DFT results

- KPuSn2F8 (P-1): DFT-r2SCAN electron effective mass 29.00 m_e